ZrNi3Zn2 [#164], (10-10) surface plane, 10.8 Å film / DFT-HSE06 (remark: doubtful: it includes the strain energy of another functional's geometry) / E_surf 1.85 J/m²
gunningite (H2ZnSO5), neutral V_S, 36-atom cell, from the pure elements / optB88-vdW (remark: doubtful: it includes the strain energy of another functional's geometry) / formation energy E_f 11.85 eV
CdSnZn2Te4 [#12], (100) surface plane, 20.5 Å film / DFT-PBEsol / E_surf 0.31 J/m²
BeZn2Se2Te [P3m1], (11-20) surface, 8.0 Å film / HSE12s / calculated Eg 3.08 eV
Cs2TiF6 [Fm-3m], (110) surface, 9.5 Å film / r2SCAN+D3(BJ)-ATM+SOC / calculated smallest valence-to-conduction band gap at the same k-point 5.300 eV
SnGe4C [#8], In_Ge (next to 1 C), 12.5% In / DFT-HSE06 / DOS near EF (about ±0.4 eV) 0.127 states/eV per atom
Al6As5Sb [#25], neutral Sb_i, 48-atom cell, from the pure elements / N12 (remark: doubtful: it includes the strain energy of another functional's geometry) / formation energy E_f 3.16 eV
Cd3Zn5Te8 [#8], Sb_Te (site 6 of 8), 1 in 24 / SOGGA (remark: doubtful: the moment doesn't fit the electron count, so bands are partly filled on this k-mesh) / cell spin magnetic moment 0.557 μB / largest local spin magnetic moment μ_spin 0.084 μB